Calculated properties

WC predicts that NiAu₃InBi in P3m1 has a density of states within about 0.2 eV of the Fermi energy of 0.376 states/eV per atom. DFT (PBEsol) gives Sc₂GeSe₄ in P1 (P1-type order, 61% pairs of dissimilar atoms) a volume of 23.3 Å³ per atom. optPBE-vdW predicts that Ni₂SiSe₄ in Fd3̄m has a Hill-averaged Poisson ratio of 0.390. SevenNet-l3i5 (machine-learned potential) predicts that Y₃NiZn₂Al₃ in P6̄2m has a volume of 19.8 Å³ per atom. rVV10 gives C₁₄H₁₆Cu₂N₈S₄ in P1̄ (remark: without LO-TO splitting) a highest optical phonon frequency at Γ of 3481 cm^-1. DFT (r2SCAN) gives NaInAs in C2/m an electron effective mass of 0.12 m_0. PET-OMAD-S (machine-learned potential) predicts that In₂BAl₂N₅ in I4̄m2 has a lowest zone-center optical phonon frequency (negative if imaginary) of -214.3 cm^-1. rSCAN predicts that MgPbSnTe₃ in P3m1 has a calculated smallest direct gap of 0.804 eV. r²SCAN+D3(BJ) predicts that NbW₃S₃Se₅ in P3m1 has a volume of 19.8 Å³ per atom. r²SCAN+D3(BJ) predicts that Cu₂MoCl₆ in R3̄ ((0001)-plane biaxial strain: +0.75%) has a density of states within about 0.2 eV of the Fermi energy of 0.503 states/eV per atom, a near-E_F spin polarization of 99.95 %, a largest local spin magnetic moment μ_spin of 2.040 μ_B, an E_strain of 0.323 meV atom⁻¹ and a ⟨σ_∥⟩ (tension positive) of 0.489 GPa. HSE06+BSE predicts that BaSrSc2F10 in C2 has a binding energy of the lowest zero-momentum exciton of 3.201 eV, a first bright exciton energy E_X of 6.697 eV and a 589 nm refractive index with excitonic contributions included of 1.509. TPSSh predicts that K3SbO4 in P-43n has a calculated band gap of 4.03 eV.